Computed values

We ran DFT-HSE06 on H-decorated O vacancy near the interface of amorphous Al₂O₃ on amorphous SiO₂ (2.6 Å from interface 1 on the amorphous Al₂O₃ side) (remark: one site in one model; includes a wider rearrangement of the stack; not checked against measurements) and found that its Eb(H) at constant q = 0 (vs. free H atom, Eb > 0 means bound) is 2.48 eV.

When the reaction of WCl₆ with PH₃ to form W(PH₂)Cl₅ and HCl in the gas phase is calculated with ωB97M-V//ωB97X-D3(BJ) (remark: this method missed its lab check on transition metals' reaction enthalpies), the ΔH_rxn at 298 K is 50.7 kJ mol⁻¹, the reaction free energy ΔG at 100 °C and 1 bar is 45.0 kJ mol⁻¹, the reaction free energy ΔG at 200 °C and 1 bar is 43.2 kJ mol⁻¹, the reaction free energy ΔG at 300 °C and 1 bar is 41.1 kJ mol⁻¹ and the reaction free energy ΔG at 400 °C and 1 bar is 39.0 kJ mol⁻¹.

We ran r²SCAN with semicore states on an O atom (bonded to 3 In at 2.05 to 2.06 Å) in amorphous InZnO_x (In/Zn = 5/1) (no defects, quench #5) (remark: such values missed their lab check; a learned potential made the glass) and found that its C_Q (e²qQ/h) of ¹⁷O is 5.28 MHz.

We ran DFT-PBEsol on the band of the W-F stretch of F bonded to W (one mode per cell) at the reacting site after the step O-WF5* + H2O → O-WF4(OH)* + HF (earlier: WF6 binds at O-H and loses F as HF) on amorphous InGaZnO₄ with 6.9 OH/nm² (cell area 1.2 nm²) (remark: such values missed their lab check in r2SCAN+rVV10; one small patch, and a learned potential made the glass; the product may have lower forms) and found that its harmonic vibrational frequency is 592 cm-1.

When substitutional ruthenium on the titanium site in rutile TiO₂ (charge +2, spin 1, about C2 symmetry, nucleus: Ru with 6 O at 1.80 to 2.07 Å, part of the defect and with the most spin) is calculated with DFT-HSE06 (remark: transition-metal guests' couplings missed their lab check; the orbital term is left out, and may be large), the principal ¹⁰¹Ru hyperfine coupling constant of smallest magnitude is 40.7 MHz, the ¹⁰¹Ru HFC principal value Ai (middle in magnitude) is 82.4 MHz, the principal component of the ruthenium-101 hyperfine interaction with the greatest magnitude is 88.2 MHz and the core-polarization part of the isotropic ¹⁰¹Ru hyperfine coupling is 21.2 MHz.

When the reaction Zr-O + H2S → Zr-SH + H-O of one molecule with one Zr-O bond in amorphous ZrO2 (at one 2.18 Å bond picked as typical, with the attacked Zr bonded to 7 O, and the leaving O to 3 Zr at angles of 102° and 103° to the bond) is calculated with rev-vdW-DF2 on r²SCAN+rVV10 geometries (remark: the same calculation in r2SCAN+rVV10 missed its lab check on reaction energies; a learned potential made the glass; other bonds change too; the search is unsure in glasses with a metal; the attacked bond doesn't fully break), the energy of reaction from the separated gas molecule and glass, negative when energetically favored is 1.69 eV.

When a gain peak (mostly the Si-O stretch of O bonded to Al and Si) in the infrared difference spectrum (after less before, reacting groups only, field normal to the surface, 20 cm-1 line width) of the step Al-O-H* + Hf(NMe2)4 → Al-O-Hf(NMe2)3* + HNMe2 (earlier: AlMe3 monomer binds at O-H and loses Me as CH4, then H2O replaces the grafted group's Me with OH, releasing CH4 (twice)) on (101)-oriented alpha-cristobalite SiO₂ with 4.9 Q3 Si-OH surface sites per nm² (cell area 1.6 nm²) is calculated with r²SCAN+rVV10 (remark: not checked against measurements; the product may have lower forms), the height-matched single-line IR intensity gained per simulation cell is 84 km/mol.

When a Ruddlesden-Popper Sr₅Ti₄O₁₃ supercell (2 f.u.) in which Ca replaces 4 of the Sr atoms (lowest-energy ordering found, zero-stress cell, space group C2221, in-plane axes of the ideal RP cell labeled a ≤ b, single domain at 0 K under fixed strain) is calculated with DFT (LDA) (remark: the same calculation in r2SCAN+rVV10 missed its lab check; functionals disagree over twofold along one direction), the average static dielectric constant is 135, the static dielectric constant along a is 179, the static permittivity in the b direction is 179 and the static dielectric constant along c is 45.4.

When the 13 O atoms (those within 4 Å of the defect) at interstitial H (charge -1; as H on metal; nearest metals In at 1.8 Å, In at 2.0 Å, Ga at 2.7 Å, Ga at 2.9 Å and Ga at 3.0 Å) in amorphous InGaO_x (In/Ga = 1/2) is calculated with DFT-r2SCAN (remark: not checked against measurements; a learned potential made the glass; usually not the lowest form at this charge; without the cell's charged background, about 0.2 eV higher per unit of positive charge), the mean initial-state chemical shift in O 1s binding energy with respect to the same sites in the defect-free host is -0.23 eV.

When the sulfur-titanium pair (S_O–Ti_Hf) in monoclinic HfO₂ [P2₁/c] (q = -1, S = 1/2, 3-fold coordinated O site with a mean Hf–O distance of 2.08 Å, approximate C1 symmetry) is calculated with PBEsol on HSE06 geometries, the total hafnium spin population is 0.07 electrons, the total oxygen spin population is 0.11 electrons, the total sulfur spin population is 0.02 electrons and the total titanium spin population is 0.81 electrons.

When an O atom (neighbours In at 2.04 Å (which has 4 O), Zn at 2.07 Å (4 O), In at 2.10 Å (6 O), In at 2.11 Å (6 O)) in amorphous multicomponent oxide with In, Ga and Zn cations in a mole ratio of 2:1:1 (quenched sample no. 7, free of defects, convolved with a 1 eV broadening function, energies calibrated on the observed peak of ZnO) is calculated with LAK with a full core hole on r²SCAN geometries (remark: such values missed their lab check; a learned potential made the glass), the rising-edge energy at 0.25 Mb in the O K-edge absorption spectrum is 531.56 eV, the center of mass of the O K-edge XAS spectrum between 528 and 548 eV is 538.66 eV, the E_peak (O K-edge XAS, peak 1 of 3) is 533.1 eV, the absorption peak position E_peak at the O K edge (peak 2 of 3) is 536.4 eV and the energy position of peak 3 of 3 in the O K-edge absorption spectrum is 545.1 eV.

When the band of the C-C stretch of CH3 bonded to C (2 modes per cell) at the reacting site after the step ZnEt2 → ZnEt* + Et* on adsorbate-free Ir(111) (cell area 1.0 nm²) is calculated with DFT-PBEsol (remark: the product may have lower forms), the mean bond distance of the stretching bonds is 1.515 Å.

When the gas-phase dissociative electron attachment e⁻ + PMe2(NEtMe) → PMe(NEtMe) + CH3⁻ is calculated with ωB97M-V//ωB97X-D3(BJ) (remark: not checked against measurements), the reaction threshold energy from thermochemistry at 0 K is 2.94 eV.

We ran transition-state theory on r²SCAN+rVV10 on the reaction As-Se + HF → As-F + H-Se of one molecule with one As-Se bond in amorphous As2Se3 (at one 2.41 Å bond picked for a low transition state, with the attacked As bonded to 3 Se, and the leaving Se to 2 As at an angle of 89° to the bond) (remark: not checked against measurements; a learned potential made the glass; may be several orders of magnitude too high; no tunnelling or back reaction) and found that its log₁₀ k (k in s⁻¹, from the reactant complex, 25 °C) is -2.7 and its base-10 logarithm of the per-bond reaction rate in s⁻¹ under equilibrium with the gas phase (p = 1 bar, T = 25 °C) is -2.8.

When NH₃* + F* → NH₂* + HF* on Rh(111) (11.9 F/nm² precoverage) (surface cell area 1.01 nm²) is calculated with RPBE//rev-vdW-DF2 (remark: the barrier may be too high, as the path starts above the reactants' lowest state; the saddle has no imaginary mode on a rigid slab; it binds differently on the clean surface), the coverage-induced shift of the transition-state energy from its clean-surface value, both relative to the gas phase is 1.49 eV.

We ran HSE06 on r²SCAN+rVV10 geometries on an La_Hf–V_O pair at the 180° domain wall lying in the (110) plane of the polar o-phase (Pca2₁) of Hf₀.₅Zr₀.₅O₂ (reversal of the tetragonal pattern without a polar-layer shift, cations ordered on alternate planes normal to c, one defect of charge +1 per 74 Å² of wall, at (0, 0, 0) and (0.25, -0.25, -0.25) of the nonpolar prototype cell, O site in 3-fold coordination) (remark: not checked against measurements; the defect changes its form as the wall passes; a layer can be half reversed, so the wall's places are only nominal; the wall slides freely from some places; the wall is held partway through a step, so it depends on the defects' spacing; uncorrected for its images' field, which can attract the wall) and found that its E_bind (defect–wall, positive when attractive) is 0.712 eV.